DFT (r2SCAN) predicts that Zn$_2$OS in I-42d, #122 has a mean atomic volume of 15.3 Å3/atom.

SevenNet-l3i5 (machine-learned potential) gives ScAgCuMg in F-43m (remark: without LO-TO splitting) a highest-frequency Γ mode without LO–TO splitting of 203 cm⁻¹.

PBEsol+SOC gives ThSi2-type yttrium disilicide in I4$_1$/amd, #141 an electronic DOS in a window of about ±0.2 eV centered on the Fermi energy of 0.403 states/eV per atom.

WC predicts that Mg$_2$Rb$_2$AsSb in P4mm, #99 has a hole effective mass (harmonic mean over directions) of 0.523 m0.